Calculated properties

* Si3H8* scission to SiH3SiHSiH3* + H* on Si-terminated IrSi (011) (axis convention b < a < c) precovered by 5.1 F nm⁻², supercell area of 1.57 nm²: RPBE//rev-vdW-DF2 (remark: not checked against measurements; an adsorbed state may be short-lived; it may split as it lands; a bond is so stretched that an adsorbate may be little more than its pieces) ΔE_rxn (species adsorbed separately) -1.47 eV
* bilayer of GaSe-type GaInS2 (S-Ga-In-S from the bottom) on GaSe-type GaInS2 (S-In-Ga-S from the bottom) in AbbA BaaB stacking, anion positions in capital letters, lowest atomic plane first: DFT (LDA) (remark: not checked against measurements) interlayer distance between facing atomic planes 2.998 Å, interlayer shear mode of rigid layers 15.5 cm^-1, layer-breathing mode (LBM) frequency for rigid layers 29.3 cm^-1
* cubic cadmium telluride, F atom occupying a Te lattice site paired with the Cd vacancy (F_Te–V_Cd), energetically preferred configuration in each charge state: DFT-HSE06 (remark: not checked against measurements) Ω_rel for q = +1 with EF at the valence-band maximum -1.6 Å3, relaxation volume (charge state +1, electron reservoir at the CBM) 12.2 Å3, minimum dE_f/dε over defect orientations for biaxial tensile strain in the (001) plane, q = +1, EF at the VBM -35 meV/%, largest (most positive) strain derivative of the formation energy among defect orientations, (001) biaxial tension, charge state +1, Fermi level at the valence band maximum 78 meV/%, strain derivative of the defect formation energy for uniaxial stress along [110] (tensile strain positive), charge state +1, EF at the VBM, minimum over defect orientations -22 meV/%, max ∂E_form/∂ε for [110] uniaxial stress, tension positive, maximum taken over orientations, charge state q = +1, εF = VBM 76 meV/%
* amorphous oxide of Ga and Zn in the atomic ratio 1:5, Zn atom (bonded to 4 O; 3.83 Å from the defect) at an O vacancy (charge +2; the missing O was bonded to 4 Zn; nearest metals Zn at 2.3 Å, Zn at 2.4 Å, Zn at 2.6 Å, Zn at 3.3 Å and Zn at 3.4 Å): LAK on r2SCAN geometries (remark: such values missed their lab check; a learned potential made the glass) zinc-67 quadrupolar coupling C_Q -16.8 MHz
* alpha-alumina, Ge atom occupying an Al lattice site paired with an Y atom occupying an Al lattice site (Ge_Al–Y_Al), charge 0, spin 1/2, about C3 symmetry, nucleus: Y with 6 O at 2.07 to 2.27 Å, part of the defect, 2.98 Å from the atom with the most spin: DFT-HSE06 (remark: this charge is never the stable one; the isotropic part lacks core polarization) isotropic part of the ⁸⁹Y hyperfine tensor 1.88 MHz, A_dip(⁸⁹Y) (A∥ = A_iso + 2A_dip) -0.10 MHz
* gaseous TiCpCl2, name: dichloro(cyclopentadienyl)titanium: G0W0@ωB97X-D3(BJ)//ωB97X-D3(BJ) (remark: not checked against measurements) electron binding energy of occupied level 13, numbered downward from the highest with degenerate levels taken together 23.4 eV, electron binding energy of occupied level 14, numbered downward from the highest with degenerate levels taken together 23.8 eV, electron binding energy of occupied level 15, numbered downward from the highest with degenerate levels taken together 27.9 eV
* (101) surface of α-cristobalite SiO2 with a single-silanol density of 4.9 nm⁻², Si atom (in C8H23OSb2Si2; bonded to 3 C and Sb; one of 2 alike) of the adsorbed product of the step O-Sb(OEt)2* + Sb(SiMe3)3 → O-Sb(OEt)(Sb(SiMe3)2)* + SiMe3(OEt) (earlier: Sb(OEt)3 binds at O-H and loses OEt as EtOH), surface coverage 0.61 nm⁻²: PBEsol ΔSCF on r2SCAN+rVV10 geometries (remark: not checked against measurements; the product may have lower forms; less sure, as electrons probably drifted into a level that the hole pulls down) core-level Si 2p3/2 binding-energy shift (relative to Si bonded to 3 C and Sb in gaseous Sb(SiMe3)3) 0.38 eV
* clean Cu(110), ordered monolayer of the carboxylic acid C7H6O2 (R-COOH → RCOO* + ½ H2, R = phenyl), areal density 3.72 nm⁻², 1-molecule supercell: BEEF-vdW on rev-vdW-DF2 geometries (remark: not checked against measurements; a thicker slab binds a little more weakly) grafting energy per molecule from the vapour onto the ungrafted surface (favourable when negative) -1.17 eV
* cubic rocksalt (B1) GaN with lithium and silicon substituting 12.5% and 25% of the cations, respectively, zero pressure, one Ga30Si12Li6N48 SQS: DFT-r2SCAN (remark: the same calculation in r2SCAN+rVV10 missed its lab check) relative energy with respect to the wurtzite phase 724.1 meV per formula unit
* the intermediate in the aqueous cleavage of the In-As bond of In(OH)2(H2O)-AsH2 (a cluster model of InAs) by water, 6 further explicit waters, in pure water, hydrolysis; at this point: with the bond whole and no new group other than water on the metal: B3LYP-D4/C-PCM In–As distance to the leaving group 2.807 Å
* aqueous [In(C2HO4)(H2O)5]²⁺, octahedral, singlet, ligand bound by 1 carboxyl O, protonated at carboxyl O; ligand, in any protonation state: oxalate: B3LYP-D4/C-PCM with 12 explicit outer waters ⟨r(In–O_carboxyl)⟩ 2.165 Å, average In–OH₂ bond length 2.205 Å, count of donated hydrogen bonds to outer-sphere water 10, number of hydrogen bonds accepted from outer-sphere water molecules 3
* 4H-silicon carbide, Mg atom occupying a Si lattice site paired with the C vacancy (Mg_Si–V_C), energetically preferred configuration in each charge state: DFT-HSE06 (remark: not checked against measurements) Fermi level above EV at which the stable charge state changes between 0 and -1, for a hydrostatic volume change of -1.5% 2.249 eV, Fermi level above EV at which the stable charge state changes between 0 and -1, for a hydrostatic volume change of +1.5% 2.242 eV, (0/-1) charge transition level above the VBM at -2% biaxial strain in the (001) plane 1.967 eV, (0/-1) charge transition level above the VBM at +2% biaxial strain in the (001) plane 2.330 eV, (0/-1) charge transition level above the VBM at -1% strain under uniaxial stress along [100], most favorable defect orientation 2.109 eV, (0/-1) charge transition level above the VBM at +1% strain under uniaxial stress along [100], most favorable defect orientation 2.246 eV
* cubic ruthenium aluminide (Pm-3m), [210] tensile deformation with full transverse and shear relaxation: DFT-r2SCAN (remark: not checked against measurements; in r2SCAN an instability sets in before the peak) engineering strain corresponding to the ideal tensile strength 19.7 %
* cubic SrTiO3 (Pm-3m) with Y on 12.5% of the Sr sites (2.1×10²¹ cm⁻³), periodic array of neutral dopants, at the undoped r2SCAN lattice: DFT-r2SCAN (remark: the same calculation in HSE06 missed its lab check; forms that distort the whole host were lower) relative change in optical effective mass due to spin-orbit coupling for the undoped host with rigid bands at the same electron density 0.0 %
* hydroxylated monoclinic HfO2(-111), with 2.3 terminal OH and 2.3 bridging OH per nm², C atom (bonded to 3 H and N; one of 6 alike) of intact adsorbed Al(NMe2)3, coverage 0.76 per nm²: r2SCAN+rVV10 C-H bond length (min) 1.09 Å, longest C-H bond distance 1.10 Å, length of the C–N bond 1.49 Å, height h above the top non-H atom of the adsorbate-free slab 1.1 Å
* amorphous oxide of In and Ga in the atomic ratio 1:1, O atom (bonded to 1 In and 2 Ga at 1.85 to 2.17 Å), pristine, quenched model 6: DFT-r2SCAN (remark: such values missed their lab check; a learned potential made the glass) ¹⁷O NMR quadrupolar coupling parameter C_Q 3.85 MHz, electric field gradient asymmetry parameter 0.42
* wurtzite gallium nitride, Mn atom occupying a Ga lattice site paired with H at an interstitial site (Mn_Ga–H_i), net magnetization 3 μB (q = +2), 4 μB (q = +1): DD-r2SCAN (remark: the pair isn't bound at some charges; the carrier changes its orbital on the way; such barriers missed their lab check, and real ones can be far lower) classical activation energy for hole capture at charge +1, from the CC diagram 0.03 eV, activation barrier for capture of a hole at charge +1, Marcus model 0.03 eV
* w-aluminum nitride, Sc atom occupying an Al lattice site paired with a Ti atom occupying an Al lattice site (Sc_Al–Ti_Al), charge -1, spin 1, about Cs symmetry, nucleus: Ti with 4 N at 2.03 to 2.22 Å, part of the defect and with the most spin: DFT-HSE06 (remark: transition-metal guests' couplings missed their lab check; the orbital term is left out, and may be large) ⁴⁷Ti anisotropic hyperfine coupling b (A∥ = a + 2b) -4.85 MHz
* gas-phase ligand exchange between RuHCl3 and SiH4 to form RuH2Cl2 and SiH3Cl: ωB97M-V//ωB97X-D3(BJ) (remark: not checked against measurements; a ground state's spin is unsure) 298 K reaction enthalpy -87.0 kJ/mol, molar Gibbs energy change on reaction at 100 °C and a pressure of 1 bar -97.4 kJ/mol, molar Gibbs energy change on reaction at 200 °C and a pressure of 1 bar -100.5 kJ/mol, molar Gibbs energy change on reaction at 300 °C and a pressure of 1 bar -103.7 kJ/mol, molar Gibbs energy change on reaction at 400 °C and a pressure of 1 bar -106.9 kJ/mol
* the gas-phase protolysis SiH2(N(CH3)2)(OCH3) + CH3OH → SiH(N(CH3)2)(OCH3)2 + H2: PBE0-D3(BJ)//ωB97X-D3(BJ) 298 K reaction enthalpy -101.7 kJ/mol
* zircon-type hafnium silicate, Co atom occupying a Hf lattice site (Co_Hf), charge -2, spin 3/2, about Cs symmetry, nucleus: Hf with 8 O at 2.04 to 2.33 Å, 3.5 Å from the atom with the most spin: PBEsol on HSE06 geometries net unpaired spin inside the atomic Voronoi polyhedron 0.002 electrons
* H2* → 2 H* on the (111) facet of Al3Sc, Al/Sc-terminated and precovered with 6.0 I per nm², supercell area of 1.16 nm²: r2SCAN+rVV10//rev-vdW-DF2 (remark: the same calculation in rev-vdW-DF2 missed its lab check on clean surfaces' barriers) activation barrier relative to the adsorbed reactant 0.33 eV, reverse activation barrier from the separately adsorbed products 1.05 eV, transition-state level on the energy profile, with the gas-phase reactant as zero 0.29 eV
* Ge (Fd-3m), Se on Ge's site at the 90° Shockley partial, Burgers vector 1/6⟨112⟩, line along ⟨110⟩, glide plane (111), core structure: glide set, with the double-period reconstruction, one defect per 16.1 Å of line: HSE06 on r2SCAN geometries (remark: not checked against measurements; an electronic state is unsure) most stable charge state at the dislocation core with the Fermi level at mid-gap 0.00 e, stable q (bulk site, EF − EV = Eg/2) 1 e, charge transition level ε(0/-1) at the dislocation core, relative to the bulk VBM 0.54 eV, charge transition level ε(+2/+1) in the bulk, relative to the VBM 0.35 eV, charge transition level ε(+1/0) in the bulk, relative to the VBM 0.64 eV
* intermediate in the aqueous oxidation of the Si-H bond of Si(GeH3)3-H (a cluster model of SiGe) by H2O2 with F⁻, 3 further explicit waters, etchant at 1 mol/L, its parts already together, multistep oxidation; at this point: adduct: B3LYP-D4/C-PCM Si–H distance to the leaving group 1.487 Å, new Si–F bond length 1.877 Å, ∠(new bond, bond to LG) 87 °
* hydroxyl-terminated beta-Ga2O3 (010) surface carrying 5.8 OH/nm² at terminal sites and 5.8 OH/nm² at bridging sites, surface Ga atom (bonded to 4 O, and to O of the adsorbate; 1.9 Å below the adsorbate-free surface's top heavy atom) beside the adsorbed product of the step OH* + H2O2 → OOH* + H2O, surface coverage 0.73 nm⁻²: HSE06 ΔSCF on r2SCAN+rVV10 geometries (remark: its lab check passed, but had no case like this; its calibration, in a metal, may not carry over; the product may have lower forms) EB(Ga 2p3/2) (adsorbate-free surface E_vac = 0, calibrated to one experimental line) 1122.72 eV
* tetragonal tungsten disilicide (I4/mmm), Sc diffusing by the vacancy mechanism, W-site substitutional–vacancy pair, vacancy also on the W site: RPBE on r2SCAN geometries (remark: not checked against measurements; an upper bound; activation energies built on it missed their lab check) migration energy in the (001) plane 6.39 eV, Em (3D), upper bound 9.18 eV, highest transition-state energy among the impurity hops, referenced to the ground-state impurity–vacancy complex 3.75 eV
* aqueous Ge-O scission with HF as the etching species (Ge(OH)3-OGe(OH)3 cluster for GeO2), 2 additional explicit water molecules, 1 M etchant, associative mechanism: PBE0-D3(BJ)/SMD//B3LYP-D4 (remark: this method missed its lab check; the vibrations don't confirm a saddle) Gibbs free energy change from the isolated reactants to transition state 3 (germanium–oxygen bond scission) at 25 °C 24.6 kJ/mol
* amorphous 10:1:1 indium-gallium-zinc oxide, In atom (bonded to 5 O; 3.75 Å from the defect) at interstitial H (charge +1; as a hydroxyl; nearest metals In at 2.6 Å, In at 2.6 Å, Zn at 2.7 Å, In at 2.8 Å and In at 3.3 Å): HSE06 on r2SCAN geometries (remark: such values missed their lab check, which had only other elements; a learned potential made the glass) C_Q(¹¹⁵In) 116 MHz
* clean In0.5Ga0.5As(110), O atom (bonded to C) of intact adsorbed CO, surface coverage 0.69 nm⁻²: r2SCAN on r2SCAN+rVV10 geometries (remark: the alloy is an ordered stand-in) ground-state Bader charge of O -1.11 e
* beta-Si3N4 (P63/m), vanadium (V, which isn't a vacancy) on Si's site, charge -1, spin 1, about Cs symmetry, nucleus: N with 2 Si at 1.68 Å and 1 V at 1.88 Å, 1.88 Å from the atom with the most spin: DFT-HSE06 nitrogen-14 hyperfine interaction tensor eigenvalue closest to zero -3.70 MHz, nitrogen-14 hyperfine interaction tensor eigenvalue with the middle absolute value -4.29 MHz, largest-magnitude principal value of the ¹⁴N hyperfine tensor -4.59 MHz, core contribution to A_iso(¹⁴N) 0.40 MHz
* reaction Ta(CH3)3Cl2(g) + H2(g) + NH3(g) → TaN(s) + 3 CH4(g) + 2 HCl(g): r2SCAN+rVV10//rev-vdW-DF2 (remark: this method missed its lab check, putting depositions too far uphill) electronic energy of reaction -2.63 eV, Gibbs free energy change at 200 °C for gaseous reactants and products each at 1 bar -3.53 eV, Gibbs free energy change at 300 °C for gaseous reactants and products each at 1 bar -3.70 eV, Gibbs free energy change at 400 °C for gaseous reactants and products each at 1 bar -3.87 eV
* the second intermediate in the aqueous cleavage of the Ga-O bond of Ga(OH)2(H2O)-OSi(OH)3 (a cluster model of a silicate of Ga) by H2O2 (keeping its O-O bond), 3 further explicit waters, etchant at 1 mol/L, a path on which the metal first binds the new group; at this point: with the bond whole and a new group other than water on the metal: ωB97M-V/SMD//B3LYP-D4 bond order (Wiberg) of the Ga–O linkage to the departing fragment 0.65, IAO charge on the central Ga atom 1.38 e, q_IAO(leaving O) -1.01 e